Computed values

| Formula | Symmetry | Theory | Result |
|---|---|---|---|
| SnTi₂MgSrO₈ | Cm, monoclinic | DFT-PBEsol | E_f -2.71 eV per atom |
| ZrC₂ | P6/mmm, hexagonal | DFT-PBEsol | volume 9.4 Å^3/atom |